{"compound": "gaseous MnCl(CO)5", "system": "name: pentacarbonylchloromanganese", "method": "binary-encounter-Bethe (BEB) theory on Hartree-Fock orbitals with an ωB97M-V threshold", "remark": "not checked against measurements; its ionization threshold is unsure; Hartree-Fock's electronic state may differ from DFT's", "rate coefficient for ionization by electron impact (Maxwell–Boltzmann distribution, k_BT_e = 2 eV) [m³/s]": 4.9e-16, "rate coefficient for ionization by electron impact (Maxwell–Boltzmann distribution, k_BT_e = 3 eV) [m³/s]": 3.3e-15, "rate coefficient for ionization by electron impact (Maxwell–Boltzmann distribution, k_BT_e = 5 eV) [m³/s]": 2e-14, "rate coefficient for ionization by electron impact (Maxwell–Boltzmann distribution, k_BT_e = 10 eV) [m³/s]": 1.1e-13}
{"compound": "gaseous SnF2(OH)2", "system": "name: difluorodihydroxotin", "method": "binary-encounter-Bethe (BEB) theory on Hartree-Fock orbitals with an ωB97M-V threshold", "remark": "not checked against measurements", "rate coefficient for ionization by electron impact (Maxwell–Boltzmann distribution, k_BT_e = 2 eV) [m³/s]": 3.7e-17, "rate coefficient for ionization by electron impact (Maxwell–Boltzmann distribution, k_BT_e = 3 eV) [m³/s]": 5e-16, "rate coefficient for ionization by electron impact (Maxwell–Boltzmann distribution, k_BT_e = 5 eV) [m³/s]": 5e-15, "rate coefficient for ionization by electron impact (Maxwell–Boltzmann distribution, k_BT_e = 10 eV) [m³/s]": 3.7e-14}
{"compound": "gaseous WCl5(NHMe)", "system": "name: pentachloro(methylamido)tungsten", "method": "binary-encounter-Bethe (BEB) theory on Hartree-Fock orbitals with an ωB97M-V threshold", "remark": "not checked against measurements; Hartree-Fock's electronic state may differ from DFT's", "rate coefficient for ionization by electron impact (Maxwell–Boltzmann distribution, k_BT_e = 2 eV) [m³/s]": 3.6e-16, "rate coefficient for ionization by electron impact (Maxwell–Boltzmann distribution, k_BT_e = 3 eV) [m³/s]": 3.6e-15, "rate coefficient for ionization by electron impact (Maxwell–Boltzmann distribution, k_BT_e = 5 eV) [m³/s]": 2.7e-14, "rate coefficient for ionization by electron impact (Maxwell–Boltzmann distribution, k_BT_e = 10 eV) [m³/s]": 1.5e-13}
{"compound": "gaseous WOCl4(PMe3)", "system": "name: tetrachlorooxo(trimethylphosphine)tungsten", "method": "binary-encounter-Bethe (BEB) theory on Hartree-Fock orbitals with an ωB97M-V threshold", "remark": "not checked against measurements; Hartree-Fock's electronic state may differ from DFT's", "rate coefficient for ionization by electron impact (Maxwell–Boltzmann distribution, k_BT_e = 2 eV) [m³/s]": 4.5e-16, "rate coefficient for ionization by electron impact (Maxwell–Boltzmann distribution, k_BT_e = 3 eV) [m³/s]": 4.3e-15, "rate coefficient for ionization by electron impact (Maxwell–Boltzmann distribution, k_BT_e = 5 eV) [m³/s]": 3.2e-14, "rate coefficient for ionization by electron impact (Maxwell–Boltzmann distribution, k_BT_e = 10 eV) [m³/s]": 1.8e-13}
{"compound": "gaseous cyclohexene", "method": "binary-encounter-Bethe (BEB) theory on Hartree-Fock orbitals with an ωB97M-V threshold", "remark": "not checked against measurements", "rate coefficient for ionization by electron impact (Maxwell–Boltzmann distribution, k_BT_e = 2 eV) [m³/s]": 3.5e-16, "rate coefficient for ionization by electron impact (Maxwell–Boltzmann distribution, k_BT_e = 3 eV) [m³/s]": 2.7e-15, "rate coefficient for ionization by electron impact (Maxwell–Boltzmann distribution, k_BT_e = 5 eV) [m³/s]": 1.8e-14, "rate coefficient for ionization by electron impact (Maxwell–Boltzmann distribution, k_BT_e = 10 eV) [m³/s]": 9.6e-14}
{"compound": "gaseous Ni(dmap)2", "system": "name: bis(1-dimethylamino-2-propoxo)nickel", "method": "binary-encounter-Bethe (BEB) theory on Hartree-Fock orbitals with an ωB97M-V threshold", "remark": "not checked against measurements; Hartree-Fock's electronic state may differ from DFT's", "rate coefficient for ionization by electron impact (Maxwell–Boltzmann distribution, k_BT_e = 2 eV) [m³/s]": 9.9e-16, "rate coefficient for ionization by electron impact (Maxwell–Boltzmann distribution, k_BT_e = 3 eV) [m³/s]": 6.3e-15, "rate coefficient for ionization by electron impact (Maxwell–Boltzmann distribution, k_BT_e = 5 eV) [m³/s]": 3.8e-14, "rate coefficient for ionization by electron impact (Maxwell–Boltzmann distribution, k_BT_e = 10 eV) [m³/s]": 2.1e-13}
{"compound": "gaseous BH2Ph", "system": "name: phenylborane", "method": "binary-encounter-Bethe (BEB) theory on Hartree-Fock orbitals with an ωB97M-V threshold", "remark": "not checked against measurements", "rate coefficient for ionization by electron impact (Maxwell–Boltzmann distribution, k_BT_e = 2 eV) [m³/s]": 4.4e-16, "rate coefficient for ionization by electron impact (Maxwell–Boltzmann distribution, k_BT_e = 3 eV) [m³/s]": 3.3e-15, "rate coefficient for ionization by electron impact (Maxwell–Boltzmann distribution, k_BT_e = 5 eV) [m³/s]": 2e-14, "rate coefficient for ionization by electron impact (Maxwell–Boltzmann distribution, k_BT_e = 10 eV) [m³/s]": 1e-13}
{"compound": "gaseous CuF(dmap)", "system": "name: (1-dimethylamino-2-propoxo)fluorocopper", "method": "binary-encounter-Bethe (BEB) theory on Hartree-Fock orbitals with an ωB97M-V threshold", "remark": "not checked against measurements; Hartree-Fock's electronic state may differ from DFT's", "rate coefficient for ionization by electron impact (Maxwell–Boltzmann distribution, k_BT_e = 2 eV) [m³/s]": 2.8e-16, "rate coefficient for ionization by electron impact (Maxwell–Boltzmann distribution, k_BT_e = 3 eV) [m³/s]": 2.4e-15, "rate coefficient for ionization by electron impact (Maxwell–Boltzmann distribution, k_BT_e = 5 eV) [m³/s]": 1.7e-14, "rate coefficient for ionization by electron impact (Maxwell–Boltzmann distribution, k_BT_e = 10 eV) [m³/s]": 1e-13}
{"compound": "gaseous RuH(PF3)4", "system": "name: hydridotetrakis(trifluorophosphine)ruthenium", "method": "binary-encounter-Bethe (BEB) theory on Hartree-Fock orbitals with an ωB97M-V threshold", "remark": "not checked against measurements; Hartree-Fock's electronic state may differ from DFT's", "rate coefficient for ionization by electron impact (Maxwell–Boltzmann distribution, k_BT_e = 2 eV) [m³/s]": 2.6e-16, "rate coefficient for ionization by electron impact (Maxwell–Boltzmann distribution, k_BT_e = 3 eV) [m³/s]": 2e-15, "rate coefficient for ionization by electron impact (Maxwell–Boltzmann distribution, k_BT_e = 5 eV) [m³/s]": 1.5e-14, "rate coefficient for ionization by electron impact (Maxwell–Boltzmann distribution, k_BT_e = 10 eV) [m³/s]": 1e-13}
{"compound": "gaseous BH2(OMe)", "system": "name: methoxyborane", "method": "binary-encounter-Bethe (BEB) theory on Hartree-Fock orbitals with an ωB97M-V threshold", "remark": "not checked against measurements", "rate coefficient for ionization by electron impact (Maxwell–Boltzmann distribution, k_BT_e = 2 eV) [m³/s]": 7.2e-17, "rate coefficient for ionization by electron impact (Maxwell–Boltzmann distribution, k_BT_e = 3 eV) [m³/s]": 7.7e-16, "rate coefficient for ionization by electron impact (Maxwell–Boltzmann distribution, k_BT_e = 5 eV) [m³/s]": 6.2e-15, "rate coefficient for ionization by electron impact (Maxwell–Boltzmann distribution, k_BT_e = 10 eV) [m³/s]": 3.9e-14}
{"compound": "gaseous Mg(tBu)Cl", "system": "name: (tert-butyl)chloromagnesium", "method": "binary-encounter-Bethe (BEB) theory on Hartree-Fock orbitals with an ωB97M-V threshold", "remark": "not checked against measurements", "rate coefficient for ionization by electron impact (Maxwell–Boltzmann distribution, k_BT_e = 2 eV) [m³/s]": 5.4e-16, "rate coefficient for ionization by electron impact (Maxwell–Boltzmann distribution, k_BT_e = 3 eV) [m³/s]": 3.9e-15, "rate coefficient for ionization by electron impact (Maxwell–Boltzmann distribution, k_BT_e = 5 eV) [m³/s]": 2.4e-14, "rate coefficient for ionization by electron impact (Maxwell–Boltzmann distribution, k_BT_e = 10 eV) [m³/s]": 1.2e-13}
{"compound": "gaseous Ta(NEtMe)3", "system": "name: tris(ethylmethylamido)tantalum", "method": "binary-encounter-Bethe (BEB) theory on Hartree-Fock orbitals with an ωB97M-V threshold", "remark": "not checked against measurements; Hartree-Fock's electronic state may differ from DFT's", "rate coefficient for ionization by electron impact (Maxwell–Boltzmann distribution, k_BT_e = 2 eV) [m³/s]": 5e-15, "rate coefficient for ionization by electron impact (Maxwell–Boltzmann distribution, k_BT_e = 3 eV) [m³/s]": 1.9e-14, "rate coefficient for ionization by electron impact (Maxwell–Boltzmann distribution, k_BT_e = 5 eV) [m³/s]": 7.2e-14, "rate coefficient for ionization by electron impact (Maxwell–Boltzmann distribution, k_BT_e = 10 eV) [m³/s]": 2.9e-13}
{"compound": "gaseous MoF5(NHMe)", "system": "name: pentafluoro(methylamido)molybdenum", "method": "binary-encounter-Bethe (BEB) theory on Hartree-Fock orbitals with an ωB97M-V threshold", "remark": "not checked against measurements; Hartree-Fock's electronic state may differ from DFT's", "rate coefficient for ionization by electron impact (Maxwell–Boltzmann distribution, k_BT_e = 2 eV) [m³/s]": 6.1e-17, "rate coefficient for ionization by electron impact (Maxwell–Boltzmann distribution, k_BT_e = 3 eV) [m³/s]": 6.7e-16, "rate coefficient for ionization by electron impact (Maxwell–Boltzmann distribution, k_BT_e = 5 eV) [m³/s]": 6.4e-15, "rate coefficient for ionization by electron impact (Maxwell–Boltzmann distribution, k_BT_e = 10 eV) [m³/s]": 5e-14}
{"compound": "gaseous GeCl2(PH3)", "system": "name: dichloro(phosphine)germanium", "method": "binary-encounter-Bethe (BEB) theory on Hartree-Fock orbitals with an ωB97M-V threshold", "remark": "not checked against measurements", "rate coefficient for ionization by electron impact (Maxwell–Boltzmann distribution, k_BT_e = 2 eV) [m³/s]": 4.6e-16, "rate coefficient for ionization by electron impact (Maxwell–Boltzmann distribution, k_BT_e = 3 eV) [m³/s]": 3.6e-15, "rate coefficient for ionization by electron impact (Maxwell–Boltzmann distribution, k_BT_e = 5 eV) [m³/s]": 2.3e-14, "rate coefficient for ionization by electron impact (Maxwell–Boltzmann distribution, k_BT_e = 10 eV) [m³/s]": 1.1e-13}
{"compound": "gaseous GaCl(NH2)", "system": "name: amidochlorogallium", "method": "binary-encounter-Bethe (BEB) theory on Hartree-Fock orbitals with an ωB97M-V threshold", "remark": "not checked against measurements", "rate coefficient for ionization by electron impact (Maxwell–Boltzmann distribution, k_BT_e = 2 eV) [m³/s]": 2.7e-16, "rate coefficient for ionization by electron impact (Maxwell–Boltzmann distribution, k_BT_e = 3 eV) [m³/s]": 2.1e-15, "rate coefficient for ionization by electron impact (Maxwell–Boltzmann distribution, k_BT_e = 5 eV) [m³/s]": 1.3e-14, "rate coefficient for ionization by electron impact (Maxwell–Boltzmann distribution, k_BT_e = 10 eV) [m³/s]": 6.3e-14}
{"compound": "gaseous Nb(SiH3)F4", "system": "name: tetrafluoro(silyl)niobium", "method": "binary-encounter-Bethe (BEB) theory on Hartree-Fock orbitals with an ωB97M-V threshold", "remark": "not checked against measurements; Hartree-Fock's electronic state may differ from DFT's", "rate coefficient for ionization by electron impact (Maxwell–Boltzmann distribution, k_BT_e = 2 eV) [m³/s]": 1.2e-16, "rate coefficient for ionization by electron impact (Maxwell–Boltzmann distribution, k_BT_e = 3 eV) [m³/s]": 1.1e-15, "rate coefficient for ionization by electron impact (Maxwell–Boltzmann distribution, k_BT_e = 5 eV) [m³/s]": 8.9e-15, "rate coefficient for ionization by electron impact (Maxwell–Boltzmann distribution, k_BT_e = 10 eV) [m³/s]": 5.7e-14}